First-principles data

amorphous SiO2 with 2.1 OSiMe3 and 2.1 OH per nm², etch step (*O)3Si(OSi(CH3)3) + HF(g) → (*O)3SiF + Si(CH3)3(OH)(g) (HF replacing OSi(CH3)3), at the Si that starts bonded to O at 1.59, O at 1.61, O at 1.65 and O at 1.65 Å, whose 1.59 Å bond breaks, 1.45 nm² cell / transition-state theory on HSE06-D3(BJ)//r²SCAN+rVV10 (remark: r2SCAN+rVV10 missed its lab check on barriers; one patch of a glass that a learned potential made; one site of one small amorphous model) / log₁₀ of the barrier-crossing rate (s⁻¹ per free site) from the gas phase at 25 °C and 1 Torr: -10.2 / log₁₀ of the barrier-crossing rate (s⁻¹ per free site) from the gas phase at 250 °C and 1 Torr: -4.7 / log₁₀ of the barrier-crossing rate (s⁻¹ per free site) from the gas phase at 600 °C and 1 Torr: -1.7 / decadic logarithm of the barrier-crossing rate constant in s⁻¹ from the adsorbed state at 25 °C: -5.8 / decadic logarithm of the barrier-crossing rate constant in s⁻¹ from the adsorbed state at 250 °C: 2.2 / decadic logarithm of the barrier-crossing rate constant in s⁻¹ from the adsorbed state at 600 °C: 6.4
bare germanium (001) wafer surface, 2×1 reconstructed, reaction Ge2H6(g) → GeH3* + GeH3* (dissociative adsorption; the two halves go to facing atoms of two dimer rows) at whichever two nearby dimer atoms give the lowest path (bare Ge and bare Ge), 2.56 nm² cell / transition-state theory on rev-vdW-DF2//r²SCAN+rVV10 (remark: r2SCAN+rVV10 missed its lab check on barriers) / log10 r (r in s⁻¹ per free site), from the gas phase at 1 Torr and 300 °C: -0.1 / log10 r (r in s⁻¹ per free site), from the gas phase at 1 Torr and 400 °C: 0.1 / log10 r (r in s⁻¹ per free site), from the gas phase at 1 Torr and 500 °C: 0.3 / log k (base 10, s⁻¹) referenced to the adsorbed state, T = 300 °C: 6.8 / log k (base 10, s⁻¹) referenced to the adsorbed state, T = 400 °C: 7.7 / log k (base 10, s⁻¹) referenced to the adsorbed state, T = 500 °C: 8.3